Simulation summary

| Compound | Space group | System | Theory | E_vac − EF [eV] |
|---|---|---|---|---|
| SrGaGe | No. 194 | (10-14) slab | DFT-r2SCAN | 3.45 |
| La4GeTe3 | No. 65 | (201) slab | DFT-PBEsol | 3.05 |
| Zr3O | R-3c | (11-23) surface | DFT-r2SCAN | 3.68 |
| Hf2TaB6 | No. 191 | (30-32) slab | DFT-r2SCAN | 4.12 |
| Ta5Mn3 | P4/mmm | (112) surface, no spin | DFT-r2SCAN | 3.82 |
| Pd2TiIn | Fm-3m | (331) surface | DFT-r2SCAN | 4.04 |
| Fe10Al6B | No. 162 | (10-10) slab | DFT-r2SCAN | 4.38 |
| GeTeSe | No. 11 | (10-1) slab | r2SCAN+rVV10 | 4.65 |
| NbW3Mo2 | No. 74 | (132) slab | DFT-r2SCAN | 4.64 |
| MgIrIn5 | No. 123 | (101) slab | DFT-r2SCAN | 3.83 |
| MnRh3 | Pm-3m | (111) surface | DFT-r2SCAN | 4.80 |
| Y3Rh6Ga5 | Pmmn | (021) surface | DFT-r2SCAN | 4.00 |
| Ti3Co4Cu | No. 166 | (11-23) slab | DFT-r2SCAN | 3.99 |
| Ni5ZnAl2 | No. 55 | (041) slab, non-spin-polarized | r2SCAN+rVV10 | 4.96 |
| LaMnSi2 | Cmcm | (061) surface | DFT-r2SCAN | 3.56 |
| VMo4Si3 | No. 140 | (100) slab | DFT-r2SCAN | 4.00 |
| PtB | No. 166 | (0001) slab | r2SCAN+D4 | 4.78 |
| CaAg2Ga | Pnma | (110) surface | DFT-r2SCAN | 3.63 |
| Ti2TaSn | Cmcm | (010) surface | DFT-r2SCAN | 4.60 |
| BaPd4Sn2 | No. 140 | (110) slab | DFT-r2SCAN | 2.20 |
| YCo3Ni2 | No. 191 | (20-21) slab | DFT-r2SCAN | 3.92 |
| Ni2VAl | No. 225 | (211) slab, non-spin-polarized | DFT-r2SCAN | 4.32 |
| SrCu2Sb2 | P4/nmm | (112) surface | r2SCAN+rVV10 | 4.10 |
| TmScIn | No. 194 | (10-12) slab | DFT-r2SCAN | 3.59 |
| Cr3N2 | No. 167 | (11-23) slab | DFT-r2SCAN | 4.32 |
| ScZr2Ga2 | No. 127 | (221) slab | DFT-r2SCAN | 3.86 |
| epsilon-Au3In | - | (001) slab | DFT-PBEsol | 4.93 |
| Hf2Ni | No. 140 | (211) slab, non-spin-polarized | DFT-r2SCAN | 4.09 |
| CsCl-type TiTc | - | (111) slab | DFT-r2SCAN | 3.93 |
| TiIr3Al2 | No. 123 | (110) slab | DFT-r2SCAN | 4.86 |
| TaNb4C4 | No. 12 | (001) slab | r2SCAN+rVV10 | 3.45 |
| CePtSi2 | No. 63 | (131) slab | DFT-r2SCAN | 3.89 |